Simulation summary

| formula | symmetry | case | functional | remark | result |
|---|---|---|---|---|---|
| MgAgAs-type ErPdSb | - | - | OFR2 | - | density of states within about 0.4 eV of the Fermi level 1.584 states/eV per atom; spin polarisation near the Fermi level -86.66 %; largest spin moment on one atom 2.718 μB |
| TaNb15 | Cmmm | neutral Nb vacancy (site 4 of 7), 32-atom cell | HSE | - | density of states within about 0.4 eV of the Fermi level 1.137 states/eV per atom |
| Y5Ir2Ga | Fmmm | Sn_Ga, substituted fraction x = 1/4 | GGA-PBEsol | - | density of states within about 0.4 eV of the Fermi level 0.929 states/eV per atom |
| CrRu2Co | P4/mmm | Va_Co (q = 0), 32 atoms/cell | r²SCAN+rVV10 | doubtful | density of states within about 0.4 eV of the Fermi level 1.031 states/eV per atom; spin polarisation near the Fermi level -15.12 %; net spin moment of the cell 1.62 μB; largest spin moment on one atom 2.669 μB |
| CaPd4In2Sn | R-3m | Ge_Sn, 25% Ge substitution | MVS | - | density of states within about 0.4 eV of the Fermi level 0.338 states/eV per atom |
| In3BiTe4 | I4/mmm | - | vdW-DF2 | - | density of states within about 0.4 eV of the Fermi level 0.477 states/eV per atom |
| alpha-Ti3C2Si | - | Cr_Ti (3-fold site), substituted fraction x = 1/24 | r²SCAN | - | density of states within about 0.4 eV of the Fermi level 0.347 states/eV per atom |
| Mg5Y | R32 | Mg_Y (q = 0), 24 atoms/cell | GGA-PBEsol | - | density of states within about 0.4 eV of the Fermi level 0.600 states/eV per atom |
| Hf2SnS5Te | P3m1 | neutral Hf vacancy (3-fold site), 36-atom cell | HSE06+D3(BJ) | - | density of states within about 0.4 eV of the Fermi level 0.071 states/eV per atom |
| ordered Sn0.25Ge0.75 | I-42d | - | MS-B86bl | - | density of states within about 0.4 eV of the Fermi level 0.046 states/eV per atom |
| Rh4Co | I4/mmm | - | r²SCAN | - | density of states within about 0.4 eV of the Fermi level 1.175 states/eV per atom; spin polarisation near the Fermi level -7.90 %; largest spin moment on one atom 2.104 μB |
| Sc2Mn2CSi2 | I4/mmm | Va_C (q = 0), 35 atoms/cell | HISS | - | density of states within about 0.4 eV of the Fermi level 0.270 states/eV per atom; spin polarisation near the Fermi level 29.15 %; net spin moment of the cell 39.88 μB; largest spin moment on one atom 3.338 μB |
| pentatantalum trisilicide (Ta5Si3) | Fmmm | Ag_Ta (11-fold site), substituted fraction x = 1/20 | r²SCAN | - | density of states within about 0.4 eV of the Fermi level 0.319 states/eV per atom |
| Au12CuIn3 | P4/mmm | Pb substituting for In (site 1 of 2), 1 in 6 | OFR2 | - | density of states within about 0.4 eV of the Fermi level 0.333 states/eV per atom |
| La2Au4Ga3Sb | P-4m2 | Ga_i (q = 0), 30 atoms/cell | HSE | - | density of states within about 0.4 eV of the Fermi level 0.367 states/eV per atom |
| CrIr3 | Pm-3m | Pt substituting for Cr, 11.1% Pt | HSE | - | density of states within about 0.4 eV of the Fermi level 0.585 states/eV per atom; spin polarisation near the Fermi level 29.17 %; net spin moment of the cell 11.73 μB; largest spin moment on one atom 2.993 μB |